DFT results

Ca$_4$PbSeI$_2$ in P2/m by SevenNet-0 (machine-learned potential) (remark: doubtful: it relaxed to a cell whose proportions differ from the given one's by over 8%) → average volume per atom 33.0 Å^3/atom